Simulation summary

surface reaction RhCl(PF₃)₂(ads) + B(ads) → Rh(PF₃)₂(ads) + BCl(ads) on Rh(111) bearing 23.5 preadsorbed B per nm², 1.57 nm² of surface per periodic cell
functional: RPBE//rev-vdW-DF2
remark: the layer has a lower arrangement that the search missed; the barrier may be far too high, as the path may not begin at the reactant's lowest pose; the surface itself rearranges; the layer rearranges into a higher form than its reference, and a lower one may exist; the search may have missed a lower arrangement of the layer; the clean surface's value is doubtful; the clean surface's cell may differ in width
transition-state energy relative to that on the clean surface, both referenced to the gas phase: -0.03 eV

β-Si3N4(10-10) with 4.5 NH2 and 4.5 NH per nm², band of the twist of NH2 bonded to Hf and Si (mixed with the wag of NH2 bonded to Hf and Si; rock of CH3 bonded to N; one mode per cell) at the reacting site after the step N-H* + Hf(NMe2)4 → N-Hf(NMe2)3* + HNMe2, 1.3 nm² cell
functional: DFT-PBEsol
remark: not checked against measurements; the product may have lower forms; rough, from few k-points
IR intensity per cell summed over both in-plane directions: 280 km/mol

In-Ga-Zn oxide (amorphous, 4:1:1 metal atomic ratio), metal with a share of the trapped electrons at an O vacancy (charge 0)
functional: HSE06 on r2SCAN geometries
remark: such values missed their lab check, which had only other elements; a learned potential made the glass; some sites may ionize in a larger cell; some sites aren't minima in HSE06; some sites include a lasting rearrangement of the glass
site-averaged magnitude of C_Q for ¹¹⁵In coordinated to 5 O (7 sites): 196 MHz

zinc-blende GaAs (F-43m), Ti on Ga's site, charge 0, spin 1/2, about D2d symmetry, nucleus: Ti with 4 As at 2.51 to 2.52 Å, part of the defect and with the most spin
functional: PBEsol on HSE06 geometries
remark: transition-metal guests' couplings missed their lab check; a mean over unlike nuclei or directions; another electronic state than HSE06's; much of the isotropic part may be the PAW potential's error; the orbital term is left out, and may be large
A_iso(⁴⁷Ti): 15.5 MHz

wurtzite GaN (P63mc), Fe on Ga's site next to interstitial Be, charge +1, Cs symmetry, local vibrational mode: the highest of 7
functional: DFT (r2SCAN)
harmonic frequency ω: 916 cm^-1

amorphous In-Ga-O with In:Ga = 1:2, O atom (of those within 4 Å) whose 1s level changes most at an O vacancy (charge 0)
functional: r2SCAN with a full core hole
remark: such values missed their lab check; a learned potential made the glass; some sites may ionize in a larger cell; some sites include a lasting rearrangement of the glass
centroid of the O K-edge X-ray absorption spectrum between 528 and 548 eV, broadened by 1 eV, aligned to the experimental peak of ZnO and averaged over the 4 sites where O is coordinated by 3 Ga: 538.88 eV
normalized first moment of the O K-edge XAS (528 to 548 eV, 1 eV broadening, aligned to the measured ZnO peak), averaged across the 9 sites with bonds to 2 In and 1 Ga: 538.49 eV
normalized first moment of the O K-edge XAS (528 to 548 eV, 1 eV broadening, aligned to the measured ZnO peak), averaged across the 3 sites with bonds to 2 In and 2 Ga: 538.55 eV
normalized first moment of the O K-edge XAS (528 to 548 eV, 1 eV broadening, aligned to the measured ZnO peak), averaged across the 14 sites with bonds to 1 In and 2 Ga: 538.77 eV
chemical shift of the O K-edge NEXAFS onset from the same atom's defect-free value, mean across 33 sites: -0.26 eV
minimum signed shift among 33 sites of the O K-edge NEXAFS onset from that of the same atom in the defect-free cell: -0.85 eV

alpha-quartz SiO2 (P3221), Mg on Si's site next to N on O's site, in its lowest form at each charge
functional: DD-r2SCAN
remark: the supercell may bias an open shell's anisotropy; depends on the cell's size; not checked against measurements
minimum principal component of the elastic dipole tensor, charge state +1, Fermi level at the valence band maximum (positive for expansion): -21.6 eV
median eigenvalue of P_ij for q = +1 and E_F = E_v (positive = lattice expansion): 5.5 eV
highest principal component of the elastic dipole tensor, P_max (charge state +1, Fermi level at the valence band maximum, positive for expansion of the host): 5.7 eV

clean Mo(110), band of the bend of CH bonded to two C and Ru (mixed with the C-C stretch of CH bonded to two C and Ru; the 4th highest in wavenumber of 6 such; 2 modes per cell) at the reacting site after the step RuCp2 → Ru(C5H5)* + C5H5*, cell covering 1.1 square nanometres
functional: r2SCAN+rVV10
remark: such values missed their lab check in r2SCAN+rVV10; the product may have lower forms
intensity-weighted harmonic frequency ΣI_iω_i/ΣI_i: 1019 cm^-1
harmonic wavenumber ν̃ of the deuterated analogue (D instead of H): 778 cm^-1

hexagonal lanthanum oxide, O interstitial paired with a Ge-on-La substitution, charge 0, spin 1/2, about C1 symmetry, nucleus: La with 7 O at 2.37 to 2.67 Å, 2.63 Å from the atom with the most spin
functional: PBEsol on HSE06 geometries
remark: this charge is never the stable one; the isotropic part lacks core polarization
isotropic hyperfine constant a_iso of ¹³⁹La: -9.60 MHz
anisotropic HF constant b of ¹³⁹La (defined by A∥ = a + 2b): 1.13 MHz

amorphous In-Zn oxide (In:Zn = 1:3), Zn atom (bonded to 4 O; 3.29 Å from the defect) at interstitial H (charge -1; as H on metal; nearest metals Zn at 1.7 Å, Zn at 1.8 Å, Zn at 2.4 Å, Zn at 3.0 Å and Zn at 3.3 Å)
functional: HSE06 on r2SCAN geometries
remark: such values missed their lab check; a learned potential made the glass; it may ionize in a larger cell; usually not the lowest form at this charge
⁶⁷Zn quadrupole coupling C_Q (eQV_zz/h): 24.0 MHz

GaSb (gallium antimonide), interstitial Au, Δμ_i = 0 for all elements, relative to the elemental phases
functional: rev-vdW-DF2 with HSE06 band edges
remark: an unsure finite-size correction; a lower state may be missing; not checked against measurements
formation energy with the Fermi level at midgap: 1.77 eV
most stable charge state with the Fermi level at midgap: 1 e

bare TiSi₂ (001) substrate (C54 phase), N atom (bonded to 2 C and Si; one of 3 alike) of intact adsorbed SiH(NMe2)3, adsorbate coverage of 0.64 per nm²
functional: PBEsol ΔSCF on r2SCAN+rVV10 geometries
remark: not checked against measurements; the thin slab distorts; the surface is metastable, as it has a lower form; the hole is probably overscreened in this small cell
work-function-corrected N 1s BE shift (adsorbate-free surface Φ added) relative to N coordinated to 2 C and one Si in tris(dimethylamino)silane (TDMAS) vapor: -0.59 eV

Cd(CH₂N₅)(H₂O)₅+ + CH₂N₅- = Cd(CH₂N₅)₂(H₂O)₄ + H₂O (aqueous), ligand, in any protonation state: 5-aminotetrazolate
functional: PBE0-D3(BJ)/SMD//B3LYP-D4 with no outer waters
remark: the same calculation in ωB97M-V/SMD missed its lab check; the method's mean absolute error on like measurements is 10.0 log units
log10 K_assoc at T = 25 °C: 5.2

bixbyite In2O3 (Ia-3), Rh on In's site, charge +2, spin 1, on the In site with 6 O at a mean 2.18 Å, about Ci symmetry, nucleus: In with 6 O at 2.10 to 2.27 Å, 3.87 Å from the atom with the most spin, mean of 2 alike
functional: hybrid DFT (HSE06)
remark: the isotropic part lacks core polarization
A(¹¹⁵In) principal value (smallest in magnitude): -19.4 MHz
¹¹⁵In A-tensor principal component (middle in magnitude): -22.7 MHz
principal ¹¹⁵In hyperfine coupling constant of largest magnitude: -22.8 MHz

hexafluorobutadiene adsorbed on fluorinated rutile SnO2(110), with 4.7 terminal F and 4.7 bridging F per nm², intact molecule, surface coverage 0.78 nm^-2
functional: r2SCAN+rVV10
remark: the gap nearly closes, so it's sensitive to the cell and method
non-local dispersion part of the adsorption energy: -0.32 eV

V_O near the a-ZrO₂/a-SiO₂ interface, a-SiO₂ side, 1.4 Å from interface 2, local coordination 2 Si + 1 Zr
functional: hybrid DFT (HSE06)
remark: one site in one model; this method missed its lab check; includes rebonding
ΔQ (+2/0): 20.0 amu^½ Å

amorphous ZrO2, reaction Zr-O + H2S → Zr-SH + H-O of one molecule with one Zr-O bond, at one 2.23 Å bond picked for a low transition state, with the attacked Zr bonded to 6 O, and the leaving O to 4 Zr at angles of 96°, 100° and 121° to the bond
functional: r2SCAN+rVV10
remark: this method missed its lab check on reaction energies; a learned potential made the glass; other bonds change too; the search is unsure in glasses with a metal; the attacked bond doesn't fully break
Gibbs energy of reaction Δ_rG (25 °C, all partial pressures 1 bar): 0.97 eV
Gibbs energy of reaction Δ_rG (400 °C, all partial pressures 1 bar): 1.62 eV
Gibbs energy of reaction Δ_rG (900 °C, all partial pressures 1 bar): 2.43 eV

bare Co(0001), ordered monolayer of the phosphonic acid C18H39O3P (R-PO(OH)2 → RPO3* + H2, R = octadecyl), 3.81 molecules per nm², 1 per cell
functional: r2SCAN+rVV10 on rev-vdW-DF2 geometries
remark: this kind of calculation missed its lab check; such changes were mostly too negative
ΔWF upon coating: -0.80 eV

interstitial O in amorphous In-Ga-Zn-O with an In:Ga:Zn atomic ratio of 2:1:1
functional: HSE06 (relaxed in HSE06)
remark: a learned potential made the glass; not checked against measurements; it may sooner change its charge at most sites; a lower hop is often missed
standard deviation over sites of the lowest single-hop barrier (charge -2, the spare oxide ion moves on): 0.30 eV
standard deviation over sites of the lowest single-hop barrier (charge 0, the O-O bond passes to another pair of O): 0.25 eV

Si(001)-(2×1) surface terminated with chlorine except at the reaction site, band of the Si-Cl stretch of Cl bonded to Si (one mode per cell) at the reacting site after the step SiHCl3(g) → SiHCl2* + Cl* (at the two atoms of one dimer (bare Si and bare Si)), cell covering 2.4 square nanometres
functional: rev-vdW-DF2
remark: the product may have lower forms
harmonic frequency ω: 513 cm^-1

hafnon (hafnium silicate), interstitial Ge, lowest-energy state along the hop path
functional: DFT (r2SCAN)
remark: depends on the cell's size; a rival form or path lies close; not checked against measurements
minimum principal component of the elastic dipole tensor, charge state +4, Fermi level at the valence band maximum (positive for expansion): 20.1 eV
median eigenvalue of P_ij for q = +4 and E_F = E_v (positive = lattice expansion): 23.7 eV
highest principal component of the elastic dipole tensor, P_max (charge state +4, Fermi level at the valence band maximum, positive for expansion of the host): 28.6 eV

the aqueous cleavage of the In-N bond of In(OH)F(H2O)-NHIn(OH)2(H2O) (a cluster model of InN) by F⁻, 3 further explicit waters, etchant at 1 mol/L, a path on which the metal first binds the new group
functional: ωB97M-V/SMD//B3LYP-D4
remark: this method missed its lab check; includes the metal's uptake of water; the metal may hold too few waters; forms with a further bridge, which can be much lower, were left out
reactant-complex free energy at 25 °C, referenced to the free reactants: -27.4 kJ mol⁻¹
Gibbs free energy of the first transition state (In-F bond formation and In-O bond cleavage) relative to the separated reactants at 25 °C: -2.9 kJ mol⁻¹
Gibbs free energy of the intermediate (bond intact, new non-water ligand on the metal) relative to the separated reactants at 25 °C: -31.0 kJ mol⁻¹
relative Gibbs energy of the post-reaction complex (25 °C, separated reactants as zero): -42.9 kJ mol⁻¹

reactant complex of the gas-phase abstraction Ni(dmap)2 + OH → Ni(CH3N(CH2)CH2CH(CH3)O)(dmap) + H2O, doublet; dmap: 1-dimethylamino-2-propoxide
functional: PBE0-D3(BJ)//ωB97X-D3(BJ)
remark: not checked against measurements
enthalpy relative to the separated reactants at 298 K: -140.4 kJ mol⁻¹

aqueous [Ru(C2H3O2)2(H2O)4], octahedral, singlet, ligand bound by 2 carboxyl O; ligand, in any protonation state: acetate
functional: B3LYP-D4/C-PCM with 12 explicit outer waters
average bond distance between Ru and the carboxyl O of the ligand: 2.115 Å
mean bond length ⟨Ru–O_w⟩: 2.156 Å
n_HB donated to outer-shell waters: 6
hydrogen-bond number N_HB (donor: outer waters, acceptor: solute): 9